Simulation summary

compound & space group & method & remark & SnGe3Si8–SnC3Si8 mixing energy (P1 endmembers as reference) [meV per atom] \\
\hline
monoclinic SnGeC2Si8 & Cm & r2SCAN & doubtful: the cell and its end members may not have kept one structure & 169.6 \\